Calculated properties

Cs2Li4AsSb (Pmm2), Zn substituting for Li (next to 1 As, 3 Li and 2 Sb), 1 in 16 by SOGGA (remark: doubtful) → substitutional energy 1.14 eV
rhombohedral platinum boride (PtB) (R-3m, no. 166), substitutional copper on the platinum site (CuPt), 1 in every 14 substituted by DFT (PBEsol) → substitutional energy 0.99 eV
tetragonal yttrium palladium zinc silicide (Y2Pd3ZnSi4) (P-4m2, no. 115), substitutional nickel on the palladium site (NiPd) (5-fold site), 1 in every 12 substituted by r2SCAN meta-GGA → substitutional energy -0.16 eV
trigonal molybdenum phosphide (MoP) (P3m1, no. 156), substitutional hafnium on the molybdenum site (HfMo), 1 in every 18 substituted by PET-MAD-S 1.6 (machine-learned potential) → substitutional energy -0.86 eV
wurtz-stannite Cu2HgSiS4, substitutional iron on the mercury site (FeHg), 1 in every 4 substituted by HSE06 hybrid DFT → substitutional energy -1.19 eV
orthorhombic copper zinc arsenide (CuZnAs) (Cmc2_1, no. 36), substitutional silicon on the arsenic site (SiAs), 1 in every 8 substituted by r2SCAN meta-GGA → substitutional energy 0.39 eV
monoclinic rubidium potassium copper arsenide (RbK3Cu2As2) (Pm, no. 6), substitutional silver on the copper site (AgCu), 1 in every 8 substituted by r2SCAN meta-GGA → substitutional energy -0.14 eV
tetragonal magnesium titanium iridium boride (Mg2TiIr5B2) (P4/mbm, no. 127), substitutional platinum on the iridium site (PtIr) (4-fold site), 1 in every 20 substituted by r2SCAN meta-GGA (remark: doubtful) → substitutional energy 0.15 eV
B2 FeSi, substitutional antimony on the silicon site (SbSi), 1 in every 16 substituted by MS-PBEl (remark: doubtful: it includes the strain energy of another functional's geometry) → substitutional energy 3.83 eV
Cd3PCl3 (Pm), Al substituting for Cd (site 2 of 3), 1 in 12 by r²SCAN+D3(BJ)-ATM → substitutional energy 0.41 eV
rhombohedral yttrium zirconium nitride (YZrN2) (R-3m, no. 166), substitutional titanium on the zirconium site (TiZr), 1 in every 7 substituted by WC (remark: doubtful: it includes the strain energy of another functional's geometry) → substitutional energy 0.71 eV
trigonal Au4AgIn3Bi2 intermetallic (P3m1, no. 156), substitutional tin on the bismuth site (SnBi) (11-fold site), 1 in every 6 substituted by DFT (PBEsol) → substitutional energy -0.26 eV